DFT results

At the LAK on r²SCAN geometries level, an O atom (bonded to 3 In and 1 Zn; 3.36 Å from the defect) at an O vacancy (charge +2; the missing O was bonded to 3 In and 1 Zn; nearest metals In at 2.4 Å, Zn at 2.5 Å, In at 2.6 Å, In at 2.6 Å and In at 3.4 Å) in a-InGaZnO (In:Ga:Zn = 2:1:1) (remark: such values missed their lab check; a learned potential made the glass) shows a quadrupole coupling C_Q of ¹⁷O of -2.77 MHz.
According to harmonic transition-state theory on RPBE//rev-vdW-DF2, the reaction cod* → cyclo[CCH2CH2CHCHCH2CH2CH]* + H* on Rh(211) (cod: 1,5-cyclooctadiene) has a log10 of the forward rate constant in s⁻¹ (200 °C) of 6.9, a log10 of the forward rate constant in s⁻¹ (300 °C) of 7.8, a log10 of the forward rate constant in s⁻¹ (400 °C) of 8.5, a log10 of the backward rate constant in s⁻¹ (300 °C, per site at unit coverages) of 6.6 and a log10 of the reaction probability per collision from the gas (300 °C) of -2.2.
According to DD-PBE0 on HSE06 geometries, B on Si's site next to Ga on Si's site in α-quartz SiO2 (P3221) (charge -1, spin 1/2, about C1 symmetry, nucleus: Si with 4 O at 1.59 to 1.63 Å, 3.77 Å from the atom with the most spin) has a net spin on the atom (in its Voronoi cell) of 0.000 electrons.
At the PBE0-D3(BJ)/SMD//B3LYP-D4 level, the solution-phase reaction Si(OH)₂(NH₂)(OSiH₃) + H₂O → Si(OH)₃(NH₂) + SiH₃(OH) (solvent: water) (pure water as a continuum only, non-dissociated solutes at 1 mol/L) (remark: checked against only a few measurements) shows a Gibbs energy of reaction at 25 °C of 5.5 kJ/mol.